DFT (r2SCAN) run on O vacancy near the monoclinic-HfO2(001)/amorphous-SiO2 interface, 0.8 Å into the monoclinic HfO2 from interface 2, total charge 0, reaction: among the atoms of the O vacancy + H2, a step that forms Hf-H (remark: one path at one site in one model; the start was held apart, and is no minimum; not checked against measurements) finished: EFS − EIS = -1.68 eV
r2SCAN on HSE06 geometries run on corundum (Al2O3), substitutional molybdenum on the aluminum site (MoAl), charge 0, spin 3/2, about C3 symmetry, nucleus: Mo with 6 O at 2.03 to 2.08 Å, part of the defect and with the most spin (remark: transition-metal guests' couplings missed their lab check; the orbital term is left out, and may be large) finished: isotropic ⁹⁵Mo hyperfine coupling a = 90.0 MHz, anisotropic ⁹⁵Mo hyperfine constant b (A∥ = a + 2b) = -0.45 MHz
harmonic transition-state theory on r2SCAN+rVV10//rev-vdW-DF2 run on reaction NiCp(NO)* → Ni(Cp)* + NO* on Al/Ni-terminated NiAl(110) precovered with 10.7 H per nm², A = 0.94 nm² (remark: the same calculation in rev-vdW-DF2 missed its lab check on clean surfaces' barriers; the layer rearranges into a higher form than its reference, and a lower one may exist; the barrier may be too high, as the path starts above the reactants' lowest state; may be too fast, as any rise to the separated fragments isn't counted) finished: 200 °C forward rate constant, log10(k/s⁻¹) = 2.6, 300 °C forward rate constant, log10(k/s⁻¹) = 4.4, 400 °C forward rate constant, log10(k/s⁻¹) = 5.7
DFT (r2SCAN) run on amorphous phase of In-Ga-Zn-O with 3:1:1 cation stoichiometry, O atom (neighbours Zn at 1.89 Å (which has 4 O), In at 2.19 Å (6 O), In at 2.21 Å (5 O), In at 2.27 Å (5 O); 3.0 Å from the defect) at an O vacancy (charge 0; the missing O was bonded to 3 In and 1 Zn; nearest metals In at 2.0 Å, In at 2.1 Å, Zn at 2.5 Å, In at 2.7 Å and Zn at 2.9 Å) (remark: not checked against measurements; a learned potential made the glass; it may ionize in a larger cell; with the core hole its sign may differ) finished: O 1s binding energy shift in the initial-state approximation, relative to the O mean in the pristine film = 0.22 eV, initial-state contribution to the O 1s binding energy shift, referenced to the same atom with no defect present = -0.31 eV
r2SCAN+rVV10 run on a shorted capacitor of polar (Pca21) Hf0.5Zr0.5O2 (111) between Ir(111) electrodes, 6 cation planes thick, ordered alloy, fcc Ir strained to fit the film, abrupt single-domain model, polarization counted from cubic fluorite, with 1/2 O added and 1/2 H added for each outermost cation at its top interface, polarized toward the top interface, at the interface that the polarization points toward (remark: not checked against measurements; the film reconstructed here) finished: areal density of H(film)–Ir(electrode) contacts = 2.2 per nm², length of the shortest contact between hydrogen in the film and iridium in the electrode = 1.59 angstrom, mean contact distance d(H_film–Ir_electrode) = 1.59 angstrom, areal density of O(film)–Ir(electrode) contacts = 8.8 per nm², length of the shortest contact between oxygen in the film and iridium in the electrode = 1.95 angstrom, mean contact distance d(O_film–Ir_electrode) = 2.06 angstrom
PBE0-D3(BJ)/SMD//B3LYP-D4 run on H2C2O4-mediated scission of the Mo–O bond of the MoO3 cluster model MoO2(OH)-OMoO2OH in water, explicit solvation by 3 further H2O, 1 mol dm⁻³ etchant, mechanism in which the metal first coordinates the new ligand (remark: this method missed its lab check; rough, as its top isn't a saddle; the metal has fewer neighbors than in many solids, so may react far more easily than its film; the metal may hold too few waters; ωB97M-V's barriers on metals are below measured ones; forms with a further bridge, which can be much lower, were left out) finished: ΔG‡(25 °C, largest rise from reactants or any earlier minimum) = 38.9 kJ mol⁻¹, log10(k_Eyring/s⁻¹) per bond at 25 °C with 1 mol/L etchant = 6.0
DD-RSH-CAM run on rutile GeO2 in P42/mnm, Pd on Ge's site (remark: a charge may not be stable; a further charge may be stable) finished: max. stable charge state q = 0.00 e
ωB97X-D3(BJ) run on transition state of the gas-phase ligand exchange Mo((CH3)3CN)2(N(CH3)2)2 + SiH(CH3)3 → MoH((CH3)3CN)2(N(CH3)2) + Si(CH3)3(N(CH3)2), via the spin-singlet route finished: imaginary frequency magnitude = 92 cm^-1, molybdenum–silicon interatomic distance for the additional bond joining the reactants = 3.01 angstrom, Mo–Si Mayer BO (additional inter-reactant bond) = 0.15, net charge of the first reactant fragment from Hirshfeld population analysis = 0.10 e
HSE06 on r2SCAN geometries run on amorphous phase of In-Ga-Zn-O with 2:1:3 cation stoichiometry, O atom (bonded to 1 In, 1 Ga and 1 Zn; to 1 In, 1 Ga and 2 Zn without the defect; 3.71 Å from the defect) at an O vacancy (charge 0; the missing O was bonded to 1 In, 1 Ga and 2 Zn; nearest metals Zn at 1.6 Å, Zn at 1.6 Å, In at 2.0 Å, Ga at 2.3 Å and Zn at 3.3 Å) (remark: such values missed their lab check; a learned potential made the glass) finished: ¹⁷O C_Q = 2.92 MHz
DFT (PBEsol) run on Ca-doped wurtzite Zn0.67Mg0.33O with Ca on 16.7% of cation sites, cell and ions relaxed to zero stress, single Zn24Mg16Ca8O48 SQS cell (remark: not checked against measurements) finished: longitudinal acoustic velocity along c (open circuit) = 6.31 km s⁻¹
r2SCAN on r2SCAN+rVV10 geometries run on hydroxylated (-111) face of monoclinic-phase HfO2 bearing 2.3 terminal and 2.3 bridging OH groups per square nanometer, Ti atom (bonded to 4 O, and to O of the surface) of intact adsorbed Ti(OMe)4, at a coverage of 0.76/nm² (remark: a bond of the surface opens) finished: Q_Bader of Ti (ground state) = 2.27 e
TASK on r2SCAN geometries run on rutile GeO2 (P42/mnm) with a 2.08% H fraction on the O sublattice (1.5×10²¹ cm⁻³), neutral dopants on a regular lattice, r2SCAN cell of the dopant-free crystal, SOC off (remark: not checked against measurements; dopant states pin the Fermi level, so the carrier count is an estimate) finished: VBM shift upon doping, with host-core alignment = -0.067 eV, unfolded weight at the valence band edge Ev = 96 %, H-projected weight of the valence-band edge = 0.0 %, host-core-aligned shift of the conduction band minimum (CBM) with doping = 0.187 eV, fraction of spectral weight preserved at the conduction band edge = 95 %, H character of the CBM = 1.3 %
hybrid DFT (HSE06) run on antiferrodistortive SrTiO3, substitutional chromium on the titanium site (CrTi), charge +1, spin 1/2, about C1 symmetry, nucleus: Cr with 6 O at 1.75 to 2.11 Å, part of the defect and with the most spin (remark: some of the distortion may be the host's own) finished: atomic spin population (Voronoi partitioning) = 1.046 electrons, PAW-sphere s spin population of the atom = 0.008 electrons, p-projected spin magnetization within the atom's PAW sphere = 0.009 electrons, Nd↑ − Nd↓ in the atom's PAW sphere = 1.035 electrons
HSE06-D3(BJ)//r2SCAN+rVV10 run on α-AlF3(11-20), ligand transfer F* + HI → I* + HF, which hands I to a top Al atom (originally bonded to 5 F), 1.39 nm² cell (remark: r2SCAN+rVV10 missed its lab check on barriers) finished: ΔE‡ relative to the adsorbed state = 0.47 eV, energy of the TS referenced to the separated reactants = -0.16 eV, ETS − E_products(ads) = 0.58 eV
HSE06 on r2SCAN geometries run on cubic GaSb in F-43m, interstitial Cu at the Sb core of the 90° Shockley partial, Burgers vector 1/6⟨112⟩, line along ⟨110⟩, glide plane (111), core structure: glide set, with the double-period reconstruction, one defect per 17.3 Å of line (remark: not checked against measurements; an electronic state is unsure) finished: stable q (core site, EF − EV = Eg/2) = -3 e, stable q (bulk site, EF − EV = Eg/2) = 1 e, +1/-1 charge-state transition energy in the bulk crystal, away from the dislocation, referenced to the bulk valence band edge = 0.69 eV
LDA on PBEsol geometries run on amorphous solid W54Si36C10, rapidly cooled from the liquid state (remark: a learned potential made the glass) finished: g(EF) = 0.47 states/(eV atom)